Computed values

crystal  symmetry  system  theory  remark  result  experiment
CoAgAl  I4mm  -  DFT-PBE  -  mean atomic volume 14.0 Å3/atom  -
monoclinic Ge3C  P21/m  -  DFT-PBEsol  -  density of states N(E) averaged over approximately E_F ± 0.2 eV 0.182 states/eV per atom  -
wurtzite MgSe  -  -  MS2  -  computed electronic band gap 3.39 eV  MgSe (zinc blende, F-43m): band gap 4.05 eV (300 K)
BiSeBr  Pnma  -  DFT (LDA)  doubtful: it includes the strain energy of another functional's geometry  formation energy per atom -0.67 eV atom⁻¹  -
rhombohedral Fe6VSi4  R-3m  -  DFT-PBE  -  mean atomic volume 11.7 Å3/atom  -
orthorhombic V2WMoS8  Pmm2  +1.6% (010) biaxial strain  PBE+D3(BJ)  -  maximum first-shell bond length around vanadium 2.376 Å  -
V5FeO9F3  Amm2  -  PBE+U  -  net magnetization 0.67 μB per atom  -
trigonal Sn3C2Ge  P3m1  -  DFT (LDA)  doubtful: the k-mesh, or the interpolation on it, may be too coarse  density of states N(E) averaged over approximately E_F ± 0.2 eV 0.253 states/eV per atom  -